First-principles data

At the HISS level, Ti replacing Fe in FeVO4 (space group #30) (1 out of 4) (remark: not the ground state) shows a calculated largest energy gap near the Fermi level of 1.309 eV, a calculated electronic gap between occupied and empty levels of 0.795 eV, a M_tot per cell of 14 μB and a maximum atom-resolved spin moment of 4.210 μB. Experiment gives undoped FeVO4 (P-1) an optical gap of 2.1 eV.

At the PET-OMat-S (machine-learned potential) level, SrPtIn4 (space group Cmcm) shows a V/N of 25 Å3/atom.

According to DFT-HSE06, a neutral missing N atom (5-fold site) in ScHf6N8 (space group #225) (vs. pure elements, 60 atoms/cell) (remark: doubtful: it includes the strain energy of another functional's geometry) has a ΔEf of 3.4 eV.

According to HISS, Sc3NiZn2(110) (space group #123) (film thickness 9.1 Å) (remark: doubtful: it includes the strain energy of another functional's geometry) has a surface energy σ of 1.4 J/m².

According to DFT-PBEsol, a neutral missing Ge atom (next to 4 Si) in ordered Ge1.5Si3.5C (space group #8) (vs. pure elements, 36 atoms/cell) has a ΔEf of 1.8 eV.

According to PBEsol+U+D4, an isolated sheet of UO2Cl has a total magnetic moment per atom of 0.2 μ_B/atom.

According to HISS, MnSe2O5(001) (space group #15) (film thickness 12.7 Å) has a calculated band gap of 4.6 eV.

According to DFT-r2SCAN, ordered Cd0.2Mg0.6Zn0.2O (space group #1) has a median optical transition energy of 8.722 eV and a ΔH_mix relative to CdZn4O5 (I-4) and CdMg4O5 (I-4) of -3.621 meV/atom.